Li2La2Si3 in Cmcm, #63, at the r2SCAN equilibrium geometry, lattice constants ordered a < c < b; PBEsol; a-axis ρ₀λ figure of merit in the constant-mean-free-path approximation: 58.3 ×10⁻¹⁶ Ω m²; b-axis ρ₀λ figure of merit in the constant-mean-free-path approximation: 136 ×10⁻¹⁶ Ω m²; ρ₀λ product along c (constant mean free path approximation): 61.6 ×10⁻¹⁶ Ω m²; ρλ product (constant mean free path, from the direction-averaged conductivity): 73.6 ×10⁻¹⁶ Ω m²
saturated AlN(10-10) with one Al–NH2 bond per topmost Al and one N–H bond per topmost N, band of the symmetric C-H stretch of CH3 bonded to C (3 modes per cell) at the reacting site after the step N-H* + Hf(NEtMe)4 → N-Hf(NEtMe)3* + HNEtMe, 0.9 nm² surface cell; PBEsol (remark: the product may have lower forms); intensity-weighted mean harmonic frequency: 2940 cm^-1
(101) surface of α-cristobalite SiO2 with a single-silanol density of 4.9 nm⁻², Br atom (in Br2H2HfN; bonded to Hf; one of 2 alike) of the adsorbed product of the step O-HfBr3* + NH3 → O-HfBr2(NH2)* + HBr (earlier: HfBr4 binds at O-H and loses Br as HBr), adsorbed at a surface density of 0.61 × 10¹⁴ per cm²; HSE06 ΔSCF on r²SCAN+rVV10 geometries (remark: not checked against measurements; the product may have lower forms); Br 3d5/2 CLS vs. Hf-bonded Br in gas-phase HfBr4: -1.19 eV
C at the Σ5 (310)[001] symmetric tilt grain boundary in fcc Ir, 1.07 solute atoms per nm²; r2SCAN (remark: this method missed its lab check); ΔE_seg of the lowest-energy segregation site vs. the most stable bulk Ir site (negative = favourable): -1.92 eV
IrAl in Pm-3m, #221, point defect F(i), in equilibrium with F2 at 1 bar, compound phases excluded; r²SCAN+rVV10 on rescaled r²SCAN geometries (remark: not checked against measurements; the real crystal is probably full of vacancies, unlike this ideal one); log10 of the equilibrium concentration of dissolved F in atoms per host atom at 100 °C: -30.1; log10 of the equilibrium concentration of dissolved F in atoms per host atom at 400 °C: -18.3; log10 of the equilibrium concentration of dissolved F in atoms per host atom at 800 °C: -12.8
amorphous InGaZnO4 with a surface OH concentration of 6.9 per nm², reaction O-WF5* + H2O → O-WF4(OH)* + HF (co-reactant's ligand exchange; following O-H* + WF6 → O-WF5* + HF; the grafted W is bonded to one O and one OH of the surface), 1.16 nm² supercell; r²SCAN+rVV10 (remark: not checked against measurements; one patch of a glass that a learned potential made); reactant adsorption energy (negative if bound): -1.00 eV; overall reaction energy, from separated reactants to separated products: 0.01 eV; E(adsorbed products) − E(separated reactants), before desorption: -0.47 eV; energy cost of desorbing the gaseous product from the surface: 0.49 eV
beta-Si3N4, point defect N(Si), total magnetic moment 0 μB for q = -3 and 1 μB for q = -4, metastable configuration at q = -3; DD-r²SCAN (remark: one charge is never the lowest (negative U); the same atoms are lower as another defect; an unsure charge correction); (-3/-4) level relative to the valence band maximum: 4.63 eV; (-3/-4) level's depth below the conduction band minimum: 2.32 eV
an isolated pair of neutral Ru and Ag atoms, lowest electronic state found, head-on collision, by centre-of-mass energy; scalar-relativistic CCSD(T) (remark: not checked against measurements); minimum interatomic separation R_min in a collision at 1 eV: 2.015 Å; minimum interatomic separation R_min in a collision at 3 eV: 1.898 Å; minimum interatomic separation R_min in a collision at 10 eV: 1.687 Å; minimum interatomic separation R_min in a collision at 30 eV: 1.441 Å; minimum interatomic separation R_min in a collision at 100 eV: 1.164 Å; minimum interatomic separation R_min in a collision at 300 eV: 0.924 Å